orthorhombic InAu3Sn (Pmmn), (1 0 0) surface plane, 7.4 Å slab; GGA-PBEsol; E_surf: 0.73 J m⁻²
Sc4Rh2Ga (R-3m), (0001) surface, 21.8 Å film; PET-MAD-S 1.6 (machine-learned potential); E_surf: 1.13 J m⁻²
NiIn3 (P42/mnm), (100) surface, 16.9 Å film; r2SCAN meta-GGA; E_surf: 0.74 J m⁻²
rhombohedral ScAgTe2 (R3m), (11-20) surface plane, 4.2 Å slab; r2SCAN meta-GGA; E_surf: 0.30 J m⁻²